Computed values

We ran DFT (LDA) on Ge in No. 223 (remark: doubtful: the k-mesh, or the interpolation on it, may be too coarse) and found that its average DOS within approximately ±0.2 eV of the Fermi level is 0.494 states/eV per atom.
We ran DFT-PBEsol on Sr2Cr2O5 in No. 47 (in the Sr2Ti2O5 lattice) and found that its average DOS within approximately ±0.2 eV of the Fermi level is 0.680 states/eV per atom and its DOS spin polarization near E_F is 85.81 %.
When Ba2Ag2Zn4GaPb in No. 5 ([010] axis strained uniaxially by -2.4%) is calculated with SOGGA, the average DOS within approximately ±0.2 eV of the Fermi level is 0.450 states/eV per atom, the energy relative to the unstrained structure is 1.864 meV atom⁻¹ and the σ (uniaxial, tension positive) is -1.179 GPa.
We ran optB88-vdW on ZrPdNiAl in No. 187 and found that its average DOS within approximately ±0.2 eV of the Fermi level is 0.689 states/eV per atom.
When GeBiS in No. 12 (in the GeSbS lattice) is calculated with rev-vdW-DF2, the average DOS within approximately ±0.2 eV of the Fermi level is 0.178 states/eV per atom.
We ran r²SCAN+rVV10 on Pt3SSe2Te3 in No. 156 and found that its average DOS within approximately ±0.2 eV of the Fermi level is 0.268 states/eV per atom.
We ran r²SCAN+rVV10 on Ta5WCo4 in No. 123 (in the Ta5WMo4 lattice) and found that its average DOS within approximately ±0.2 eV of the Fermi level is 0.494 states/eV per atom, its DOS spin polarization near E_F is 46.18 % and its max. atomic spin moment m_s is 1.780 μB.
We ran DFT-PBEsol on monoclinic BaBiO3 in No. 12 and found that its average DOS within approximately ±0.2 eV of the Fermi level is 0.054 states/eV per atom.
When Ce2O2S in No. 164 (ε_biax = +1% in the (0001) plane) is calculated with DFT-PBEsol (remark: doubtful), the average DOS within approximately ±0.2 eV of the Fermi level is 2.527 states/eV per atom.
We ran WC on Pt2PdCo3 in No. 156 and found that its average DOS within approximately ±0.2 eV of the Fermi level is 0.994 states/eV per atom, its DOS spin polarization near E_F is -61.14 % and its max. atomic spin moment m_s is 1.983 μB.
We ran r²SCAN+rVV10 on Ta3NbW2Cu2 in Pmm2 and found that its average DOS within approximately ±0.2 eV of the Fermi level is 0.837 states/eV per atom.
When Pt7Sn in No. 225 is calculated with HSE03, the average DOS within approximately ±0.2 eV of the Fermi level is 0.914 states/eV per atom.